DFT results

AgRuSc2C in P4/mmm / PBEsol / density of electronic states g(E) within roughly 0.4 eV on either side of the Fermi level 0.528 states/eV per atom
HfZrC in P3m1, (11-20) surface, 6.5 Å film / HSE06 / calculated energy gap 0.0 eV
Sn3IrCa3 in P-1 / r²SCAN+D3(BJ) / density of electronic states g(E) within roughly 0.4 eV on either side of the Fermi level 0.406 states/eV per atom
Zn2CaRb2Se4 in C2/m / LDA (remark: doubtful: it includes the strain energy of another functional's geometry) / ΔEf -1.2 eV atom⁻¹
AgPdPt2Sc4 in R-3m, zirconium dopant on a scandium site (ZrSc) (8-fold site), substituted fraction x = 1/16 / HSE06 / ΔE_sub 0.7 eV
Co3Al4 in R3m / SevenNet-l3i5 (machine-learned potential) / compression modulus 145 GPa
Zr2S in P-3m1, Te substituting for S, 1 in 9 / r2SCAN / lattice parameter a 3.545 Å / length of lattice vector c 5.752 Å / mean distance between the dopant and its 6 nearest neighbours 2.757 Å / relative change in mean atomic volume 2.695 %
AlGa7P4As4 in R3m, neutral arsenic vacancy (VAs) (site 1 of 4), relative to the pure elements, supercell of 48 atoms / LDA (remark: doubtful: it includes the strain energy of another functional's geometry) / formation energy E_f 3.3 eV
NiIr6Ru in P4/mmm, neutral iridium vacancy (VIr) (next to 8 Ir and 4 Ni), relative to the pure elements, supercell of 32 atoms / PET-OMat-S (machine-learned potential) / formation energy E_f 2.1 eV
V2SnO6 in P-31m, neutral Li interstitial, 27-atom cell / HSE12s / total spin moment per cell 7 μB / largest atomic spin magnetic moment 0.990 μB
Nb2FeO6 in C2/m, (001) face, film thickness 11.9 Å / HSE06 / electron affinity (EA) 2.1 eV
FeKS3 in R-3m / PBEsol / V/N 21 Å³ per atom